Computed values

| Compound | Space group | System | Method | Remark | Result |
|---|---|---|---|---|---|
| GeSSe | - | sheet | HSE03 | - | calculated band gap 0.47 eV |
| Sr₂ZrRuO₆ | I4/m | - | r2SCAN | doubtful: it includes the strain energy of another functional's geometry | energy per atom referenced to the P4/mmm structure -52.53 meV per atom |
| La₂ScAlO₆ | C2/m | - | r2SCAN | - | mass density 6.128 g/cc; mean nearest-neighbor separation 2.025 Å; lattice parameter a 9.580 Å; unit-cell edge length b 5.528 Å; c-axis lattice parameter 5.578 Å; β (conventional cell) 125.1 deg |
| ordered Hf₀.₇₅Zr₀.₂₅O₂ | Cmmm | - | GLLB-SC | - | calculated lowest direct bandgap 6.359 eV |
| ordered MgS₀.₅Te₀.₅ | P3m1 | - | PBE | - | V/N 28.3 Å3/atom |
| BeZnSeTe | P3m1 | - | MACE-MPA-0 (machine-learned potential) | without LO-TO splitting | highest optical phonon frequency at Γ 447 1/cm |
| WGeO₄ | P2/c | - | PET-OMat-S (machine-learned potential) | - | V/N 14.5 Å3/atom |
| Hf₄ZrC₄P | R3m | - | PBE | - | density of states N(E) averaged over approximately EF ± 0.2 eV 0.147 states/eV per atom |